Computed values

Within r2SCAN, coesite (silicon(IV) oxide) is found to have a ΔHf of -3.04 eV atom⁻¹. As measured, SiO2 (C2/c) has a formation enthalpy of -216.4 kcal/mol (coesite). rhombohedral RbICl₆ (space group R3̄m) was studied in LDA (remark: doubtful: it includes the strain energy of another functional's geometry), where its ΔHf equals -0.88 eV atom⁻¹.